Relaxed structures from a DFT study of a free-standing (001) film of 6 cation layers cut from tetragonal (P42/nmc) Hf0.5Zr0.5O2; indexed on a 3.6 × 3.6 × 5.2 Å cell, Hf and Zr in alternate planes, at -1.5% biaxial strain, bare

They can include metastable forms, forms that only their symmetry keeps from distorting, and reference structures, such as a clean host or a free molecule. Many lattices were held, and may come from another functional. Learned potentials proposed many of the starting structures, and made any amorphous part.

A film (6 Hf, 24 O and 6 Zr atoms), relaxed in r2SCAN+rVV10:
36
Lattice="4.9868 0 0 0 4.9873 0 0 0 29.6" pbc="T T F"
O 3.884 2.14 6.995
O 1.394 4.416 7.185
Zr 2.606 0.901 7.881
Hf 0.085 3.271 8.164
O 3.841 4.704 8.806
O 1.197 1.767 9.074
O 3.706 2.137 9.645
O 1.04 4.164 9.959
Hf 4.803 0.686 10.558
Zr 2.301 2.942 10.912
O 3.564 4.43 11.489
O 1.236 1.407 11.872
O 3.76 1.83 12.303
O 1.417 3.796 12.703
Zr 2.682 0.319 13.261
Hf 0.183 2.544 13.643
O 3.926 4.051 14.196
O 1.244 1.034 14.606
O 3.741 1.458 14.994
O 1.059 3.428 15.404
Hf 4.802 4.935 15.957
Zr 2.303 2.173 16.339
O 3.568 3.683 16.897
O 1.225 0.662 17.296
O 3.749 1.085 17.728
O 1.422 3.049 18.111
Zr 2.684 4.537 18.688
Hf 0.182 1.806 19.042
O 3.945 3.316 19.641
O 1.279 0.354 19.955
O 3.788 0.725 20.526
O 1.144 2.776 20.794
Hf 4.9 4.208 21.436
Zr 2.379 1.591 21.719
O 3.592 3.064 22.415
O 1.101 0.352 22.605
